Within HSE06 with 50% exact exchange, Al2Au7Li (I4/mmm) (share: 50) is found to have a HSE06 band gap with 50% exact exchange of 0.00 eV.